DFT results

Task: estimate the DFT (r2SCAN) result for Hf9AlSi4 (space group No. 69) (remark: the magnetic order is undecided).
Answer: net moment 0.01 μB/atom

Task: estimate the r2SCAN+rVV10 result for Zn2Be8Se7S3 (space group P1).
Answer: hole mass in the lightest direction 0.77 mₑ, hole mass in the heaviest direction 1.48 mₑ, distance from the holes' edge to the other spin's 0.00 eV and holes' distance to the next band at their edge 0.02 eV